Calculated properties

A sheet of Sb4SeTe5 (C2/m) (2 layers) was studied in r2SCAN+D3(BJ), where its cleaving energy equals 0.3 J m⁻².
A 2D form of MoReS₄ (Pmmn) (1L nanosheet) was studied in PBE+D3(BJ), where its cleaving energy equals 0.6 J m⁻².
Within PBE+D3(BJ), a 2D form of monoclinic InSe (thickness of 2 layers) is found to have a cleaving energy of 0.5 J m⁻².
A 2D form of MoSeTe (R3m) (thickness of 2 layers) was studied in PET-OMAD-S+D3(BJ) (machine-learned potential), where its cleaving energy equals 1.0 J m⁻².
Within PBE+D3(BJ), a sheet of GaTeCl (Pnnm) (1 layer) is found to have a cleaving energy of 0.3 J m⁻².
Within rev-vdW-DF2, a 2D form of BN (P6̄m2) (thickness of 3 layers) is found to have a cleaving energy of 0.4 J m⁻².
A 2D form of HfVSe₄ (P2/m) (1L nanosheet) was studied in PBE+D3(BJ), where its cleaving energy equals 0.5 J m⁻².
Within rev-vdW-DF2, a 2D form of LiSbO₂ (P4mm) (thickness of 2 layers) is found to have a cleaving energy of 0.2 J m⁻².
Within PBE+D3(BJ), a 2D form of SnSSe (P3m1) (thickness of 4 layers) is found to have a cleaving energy of 0.4 J m⁻².
Within PBE+D3(BJ), a 2D form of InGaS₂ (R3m) (thickness of 2 layers) is found to have a cleaving energy of 0.3 J m⁻².
Within vdW-DF-cx, a 2D form of hexagonal graphite (C) (thickness of 4 layers) is found to have a cleaving energy of 0.5 J m⁻².
Within PBE+D3(BJ), a sheet of Ga2TeSe (Cm) (2 layers) is found to have a cleaving energy of 0.3 J m⁻².